Calculations on Pb₂HgO₂Cl₂ in C2/m with DSH yield an onset of strong absorption (10 per μm) of 4.591 eV, a reflectance at 589 nm of 13.97 %, a refractive index at 589 nm of 2.194, an extinction coefficient at 589 nm of 0.000, a refractive index at 193 nm of 2.583 and an extinction coefficient at 193 nm of 1.337.
With TASK, we obtain for ordered Ge₁.₅Si₁.₅C in Pmm2 an onset of strong absorption (10 per μm) of 2.722 eV, a reflectance at 589 nm of 31.16 %, a refractive index at 589 nm of 3.512, an extinction coefficient at 589 nm of 0.222, a refractive index at 193 nm of 2.007 and an extinction coefficient at 193 nm of 3.367.
Calculations on Mg₂CdO₃ in P2/m with DFT (r2SCAN) yield an onset of strong absorption (10 per μm) of 3.940 eV, a reflectance at 589 nm of 10.52 %, a refractive index at 589 nm of 1.960, an extinction coefficient at 589 nm of 0.000, a refractive index at 193 nm of 2.013 and an extinction coefficient at 193 nm of 0.670.
With mBJ, we obtain for GeH4 in I-43m an onset of strong absorption (10 per μm) of 9.233 eV, a reflectance at 589 nm of 2.506 %, a refractive index at 589 nm of 1.376, an extinction coefficient at 589 nm of 0.000, a refractive index at 193 nm of 1.520 and an extinction coefficient at 193 nm of 0.000.
With r2SCAN+D3(BJ), we obtain for Lu2Te3 in R-3m an onset of strong absorption (10 per μm) of 2.264 eV, a reflectance at 589 nm of 32.78 %, a refractive index at 589 nm of 3.670, an extinction coefficient at 589 nm of 0.179, a refractive index at 193 nm of 1.842 and an extinction coefficient at 193 nm of 1.650.
Calculations on Ba₂AgLiTe₂F₂ in P-4m2 (strained +6.75% in shear between [001] and [100]) with DFT (r2SCAN) yield an onset of strong absorption (10 per μm) of 3.203 eV, a reflectance at 589 nm of 18.93 %, a refractive index at 589 nm of 2.540, an extinction coefficient at 589 nm of 0.000, a refractive index at 193 nm of 1.374 and an extinction coefficient at 193 nm of 1.540.
Calculations on Cu₂HfSSe₂ in C2/m with hybrid DFT (HSE06) yield an onset of strong absorption (10 per μm) of 2.375 eV, a reflectance at 589 nm of 30.36 %, a refractive index at 589 nm of 3.434, an extinction coefficient at 589 nm of 0.253, a refractive index at 193 nm of 2.392 and an extinction coefficient at 193 nm of 1.642.
Calculations on CuCd₂GaSe₄ in Pmn2₁ with GW (G₀W₀@r2SCAN) yield an onset of strong absorption (10 per μm) of 2.502 eV, a reflectance at 589 nm of 23.31 %, a refractive index at 589 nm of 2.845, a refractive index at 193 nm of 2.204 and an extinction coefficient at 193 nm of 1.702.
With mBJ, we obtain for Ge in P4₃2₁2 an onset of strong absorption (10 per μm) of 1.428 eV, a reflectance at 589 nm of 59.47 %, a refractive index at 589 nm of 6.263, an extinction coefficient at 589 nm of 3.011, a refractive index at 193 nm of 0.888 and an extinction coefficient at 193 nm of 2.535. When Ge (diamond, Fd-3m) is measured, the refractive index is 4 (300 K).
Calculations on HfSn₂PtS₈ in P3m1 with evGW0@PBEsol yield an onset of strong absorption (10 per μm) of 2.429 eV, a reflectance at 589 nm of 29.70 %, a refractive index at 589 nm of 3.395, an extinction coefficient at 589 nm of 0.014, a refractive index at 193 nm of 2.641 and an extinction coefficient at 193 nm of 1.780.
With DD-PBE0, we obtain for KLa₂NbO₆ in R3 an onset of strong absorption (10 per μm) of 6.111 eV, a reflectance at 589 nm of 10.35 %, a refractive index at 589 nm of 1.948, an extinction coefficient at 589 nm of 0.000, a refractive index at 193 nm of 2.714 and an extinction coefficient at 193 nm of 0.449.
Calculations on LuTaS₄ in P2/c with hybrid DFT (HSE06) yield an onset of strong absorption (10 per μm) of 2.365 eV, a reflectance at 589 nm of 32.39 %, a refractive index at 589 nm of 3.640, an extinction coefficient at 589 nm of 0.053, a refractive index at 193 nm of 2.487 and an extinction coefficient at 193 nm of 1.731.
Calculations on CSe₂ in Cmce with r2SCAN+rVV10 yield an onset of strong absorption (10 per μm) of 2.515 eV, a reflectance at 589 nm of 25.55 %, a refractive index at 589 nm of 3.044, an extinction coefficient at 589 nm of 0.002, a refractive index at 193 nm of 1.353 and an extinction coefficient at 193 nm of 0.513.
With DFT (PBEsol), we obtain for Ca₂Bi₂O₇ in C2/m an onset of strong absorption (10 per μm) of 1.728 eV, a reflectance at 589 nm of 22.94 %, a refractive index at 589 nm of 2.338, an extinction coefficient at 589 nm of 0.997, a refractive index at 193 nm of 2.192 and an extinction coefficient at 193 nm of 0.521.
Calculations on Ba2BiSbO6 in Cm with TASK yield an onset of strong absorption (10 per μm) of 2.381 eV, a reflectance at 589 nm of 15.93 %, a refractive index at 589 nm of 2.288, a refractive index at 193 nm of 1.969 and an extinction coefficient at 193 nm of 0.649.
With r2SCAN+rVV10, we obtain for BiSeBr in P3m1 an onset of strong absorption (10 per μm) of 2.550 eV, a reflectance at 589 nm of 31.86 %, a refractive index at 589 nm of 3.582, an extinction coefficient at 589 nm of 0.183, a refractive index at 193 nm of 0.644 and an extinction coefficient at 193 nm of 1.689.